First-principles data

With r2SCAN+rVV10, we obtain for a film of cubic SrCl₂ (111) on trigonal HfS₂ (0001) an interfacial work of separation of 0.173 J/m², a shortest distance across the interface of 3.28 Å and an interface dipole barrier of -0.0765 eV.